Simulation summary

Formula	Space group	Functional	Energy of mixing from Ga2Al2AsSb3 and Ga2In2AsSb3 in the R3m structure [meV/atom]
Ga6AlIn5As3Sb9	Cm	PBEsol	-1.863